DFT results

rhombohedral LN (R3c, no. 161), manganese atom occupying a niobium lattice site (Mn_Nb)
functional: HSE06 hybrid DFT
closest manganese–oxygen distance, charge state -1: 1.84 angstrom
off-center distance of the Mn dopant, charge state -1: 0.05 angstrom
closest manganese–oxygen distance, charge state -2: 1.87 angstrom
off-center distance of the Mn dopant, charge state -2: 0.08 angstrom
closest manganese–oxygen distance, charge state -3: 2.07 angstrom
off-center distance of the Mn dopant, charge state -3: 0.05 angstrom